Crystal; Symmetry; Functional; Result
calcium manganese phosphide (Ca3MnP3); Imm2; r²SCAN with spin–orbit coupling; "magnetic anisotropy constant 0.041 MJ/m³; magnetic anisotropy energy 0.041 meV per magnetic atom; magnetic anisotropy field 0.36 T"
V4Fe5Al intermetallic; P4/mmm; r²SCAN with spin–orbit coupling; "magnetic anisotropy constant -0.082 MJ/m³; magnetic anisotropy energy -0.0070 meV per magnetic atom"